Calculated properties

Compound & Space group & Case & Method & Remark & Result \\
\hline
hexagonal CdS & - & carbon-for-cadmium substitution (C_{Cd}), with the pure elements as reservoirs & rev-vdW-DF2 with HSE06 band edges & not checked against measurements & formation energy with Fermi level in mid gap 5.09 eV; most stable charge with Fermi level in mid gap 1 e \\
zincblende ZnSe & - & nickel-for-zinc substitution (Ni_{Zn}), with the pure elements as reservoirs & HSE06 & a hybrid suits this metal reservoir poorly; not checked against measurements & formation energy with Fermi level in mid gap 0.81 eV; most stable charge with Fermi level in mid gap 0.00 e; formation energy with Fermi level at valence band top (charge 0) 0.81 eV; formation energy with Fermi level at valence band top (charge -1) 2.61 eV \\
hexagonal La2O3 & - & gold interstitial (Au_{i}), with the pure elements as reservoirs & HSE06 & a lower state may be missing; not checked against measurements & formation energy with Fermi level in mid gap 4.36 eV; most stable charge with Fermi level in mid gap 1 e; formation energy with Fermi level at valence band top (charge +3) -1.15 eV; formation energy with Fermi level at valence band top (charge +1) 1.72 eV; formation energy with Fermi level at valence band top (charge -1) 7.56 eV \\
zincblende GaAs & F-43m, #216 & chlorine interstitial (Cl_{i}), with the pure elements as reservoirs & rev-vdW-DF2 with HSE06 band edges & a lower state may be missing; not checked against measurements & formation energy with Fermi level in mid gap 1.54 eV; most stable charge with Fermi level in mid gap 1 e \\
alpha-As2Te3 & C2/m & interstitial Si, with the pure elements as reservoirs & HSE06 & a lower state may be missing; not checked against measurements & formation energy with Fermi level in mid gap 0.73 eV; most stable charge with Fermi level in mid gap 2 e; formation energy with Fermi level at valence band top (charge +4) -0.25 eV; formation energy with Fermi level at valence band top (charge +2) -0.03 eV \\
1T-HfS2 & - & oxygen interstitial (O_{i}), with the pure elements as reservoirs & HSE06 & a lower state may be missing; not checked against measurements & formation energy with Fermi level in mid gap -0.73 eV; most stable charge with Fermi level in mid gap 0.00 e; formation energy with Fermi level at valence band top (charge 0) -0.73 eV; formation energy with Fermi level at valence band top (charge -2) 2.08 eV \\
ZrO2 & P42/nmc & interstitial K, with the pure elements as reservoirs & r2SCAN with HSE06 band edges & a lower state may be missing; not checked against measurements & formation energy with Fermi level in mid gap 4.46 eV; most stable charge with Fermi level in mid gap 1 e \\
3C-SiC & F-43m, #216 & manganese-for-silicon substitution (Mn_{Si}), with the pure elements as reservoirs & HSE06 & a hybrid suits this metal reservoir poorly; not checked against measurements & formation energy with Fermi level in mid gap 3.11 eV; most stable charge with Fermi level in mid gap 1 e; formation energy with Fermi level at valence band top (charge +1) 2.00 eV; formation energy with Fermi level at valence band top (charge 0) 3.14 eV; formation energy with Fermi level at valence band top (charge -1) 4.77 eV; formation energy with Fermi level at valence band top (charge -2) 6.91 eV \\